Simulation summary

CaGe4O9 [C2, No. 5] was studied in r2SCAN, where its 1D u_rms(Ca) at 298 K equals 0.096 angstrom, its 1D u_rms(Ge) at 298 K equals 0.066 angstrom and its 1D u_rms(O) at 298 K equals 0.086 angstrom.